Calculated properties

Formula; Symmetry; Method; Result
Ba3PdBi; P21/m; r2SCAN+rVV10; "Bader partial charge averaged over Ba sites 1.11 e; Bader partial charge averaged over Pd sites -1.52 e; Bader partial charge averaged over Bi sites -1.82 e"
LaCoN3; P-1; DFT (r2SCAN); "single-crystal elastic constant C11 95.0 GPa; single-crystal elastic constant C12 66.1 GPa; single-crystal elastic constant C13 67.0 GPa; single-crystal elastic constant C22 155 GPa; single-crystal elastic constant C23 54.9 GPa; single-crystal elastic constant C33 134 GPa"
RbNpS2; R-3m; r2SCAN+rVV10 shifted to the HSE06 gap; "computed E_onset − E_g 0.36 eV; direct absorption edge (α = 10 μm⁻¹) 1.70 eV; photovoltaic efficiency limit of a 0.5 μm film from direct optical transitions 22.3 %"
Ba(SCN)Cl·H2O; Pnma; r2SCAN+rVV10; "hole effective mass along [100] 4.5 m₀; m*_h,b 26 m₀; hole effective mass along the c axis 38 m₀"